DFT results

Crystal	Space group	Case	Functional	Result
CsKI2O6	Pm, no. 6	-	mBJ	energy at which optical absorption first reaches 10 per micrometre 4.573 eV; R(589 nm) 7.899 %; real part of the complex refractive index at 589 nm 1.782; extinction coefficient k at 589 nm 0.000; real part of the complex refractive index at 193 nm 1.731; extinction coefficient k at 193 nm 0.572
In4GaB2P7	Imm2	-	HSE12	energy at which optical absorption first reaches 10 per micrometre 2.918 eV; R(589 nm) 29.64 %; real part of the complex refractive index at 589 nm 3.388; extinction coefficient k at 589 nm 0.077; real part of the complex refractive index at 193 nm 2.220; extinction coefficient k at 193 nm 3.107
KTlCa2Br6	R3, no. 146	on the lattice of KTlPb2Br6	sX-LDA	energy at which optical absorption first reaches 10 per micrometre 5.109 eV; R(589 nm) 8.226 %; real part of the complex refractive index at 589 nm 1.804; extinction coefficient k at 589 nm 0.000; real part of the complex refractive index at 193 nm 1.941; extinction coefficient k at 193 nm 1.158
Ga4P3As	I-42m	on the lattice of Ga4P3Sb	DFT-HSE06	energy at which optical absorption first reaches 10 per micrometre 2.954 eV; real part of the complex refractive index at 193 nm 1.923; extinction coefficient k at 193 nm 2.608
InAl5As4P2	P3m1	-	DD-r2SCANH	energy at which optical absorption first reaches 10 per micrometre 3.607 eV; R(589 nm) 25.22 %; real part of the complex refractive index at 589 nm 3.017; extinction coefficient k at 589 nm 0.000; real part of the complex refractive index at 193 nm 1.988; extinction coefficient k at 193 nm 3.006
ZrTeF2	Pmmn, no. 59	on the lattice of ThTeF2	DFT-PBEsol	energy at which optical absorption first reaches 10 per micrometre 1.211 eV; R(589 nm) 42.62 %; real part of the complex refractive index at 589 nm 3.162; extinction coefficient k at 589 nm 2.172; real part of the complex refractive index at 193 nm 1.790; extinction coefficient k at 193 nm 0.950
POCl3	Pmn21, no. 31	-	B3LYP	energy at which optical absorption first reaches 10 per micrometre 7.575 eV; R(589 nm) 5.248 %; real part of the complex refractive index at 589 nm 1.594; extinction coefficient k at 589 nm 0.000; real part of the complex refractive index at 193 nm 1.830; extinction coefficient k at 193 nm 0.000
Na2ScBiSe2S2	P2/m	+1% biaxial strain in the (001) plane	LAK	energy at which optical absorption first reaches 10 per micrometre 2.822 eV; R(589 nm) 24.88 %; real part of the complex refractive index at 589 nm 2.990; extinction coefficient k at 589 nm 0.000; real part of the complex refractive index at 193 nm 0.925; extinction coefficient k at 193 nm 1.934
Li2BaSiO4 (barium lithium orthosilicate)	I-42m, no. 121	+2% biaxial strain in the (100) plane, other dimensions held	DFT-HSE06	energy at which optical absorption first reaches 10 per micrometre 7.406 eV; R(589 nm) 6.671 %; real part of the complex refractive index at 589 nm 1.696; extinction coefficient k at 589 nm 0.000; real part of the complex refractive index at 193 nm 1.961; extinction coefficient k at 193 nm 0.008
CuGaO2	Pna21	-2.4% uniaxial strain along [001]	DFT-HSE06	energy at which optical absorption first reaches 10 per micrometre 2.831 eV; R(589 nm) 15.42 %; real part of the complex refractive index at 589 nm 2.246; extinction coefficient k at 589 nm 0.294; real part of the complex refractive index at 193 nm 1.924; extinction coefficient k at 193 nm 0.716
MgPb3S3Se	R3m, no. 160	+1.5% biaxial strain in the (0001) plane	DFT-r2SCAN	energy at which optical absorption first reaches 10 per micrometre 2.357 eV; R(589 nm) 38.33 %; real part of the complex refractive index at 589 nm 4.231; extinction coefficient k at 589 nm 0.282; real part of the complex refractive index at 193 nm 1.150; extinction coefficient k at 193 nm 1.609
LiBSe2	I-42d, no. 122	-1% uniaxial strain along [001]	DFT-r2SCAN	energy at which optical absorption first reaches 10 per micrometre 4.181 eV; R(589 nm) 19.90 %; real part of the complex refractive index at 589 nm 2.611; extinction coefficient k at 589 nm 0.000; real part of the complex refractive index at 193 nm 2.602; extinction coefficient k at 193 nm 2.467
Ge2TeS3	C2, no. 5	+1% uniaxial strain along [010]	DFT-r2SCAN	energy at which optical absorption first reaches 10 per micrometre 2.505 eV; R(589 nm) 25.48 %; real part of the complex refractive index at 589 nm 3.039; extinction coefficient k at 589 nm 0.013; real part of the complex refractive index at 193 nm 1.999; extinction coefficient k at 193 nm 1.537
CsCaSbCl6	P312	+1% biaxial strain in the (0001) plane, other dimensions held	DFT-HSE06	energy at which optical absorption first reaches 10 per micrometre 4.485 eV; R(589 nm) 7.533 %; real part of the complex refractive index at 589 nm 1.757; extinction coefficient k at 589 nm 0.000; real part of the complex refractive index at 193 nm 2.359; extinction coefficient k at 193 nm 0.614
Mg2Hg2BeZn3S8	Pm, no. 6	-	DFT-r2SCAN	energy at which optical absorption first reaches 10 per micrometre 3.257 eV; R(589 nm) 19.08 %; real part of the complex refractive index at 589 nm 2.540; extinction coefficient k at 589 nm 0.153; real part of the complex refractive index at 193 nm 2.594; extinction coefficient k at 193 nm 1.414
Ca5B3O9F	Cm, no. 8	+6.75% shear strain between [100] and [010]	LAK	energy at which optical absorption first reaches 10 per micrometre 6.850 eV; R(589 nm) 6.527 %; real part of the complex refractive index at 589 nm 1.686; extinction coefficient k at 589 nm 0.000; real part of the complex refractive index at 193 nm 2.041; extinction coefficient k at 193 nm 0.089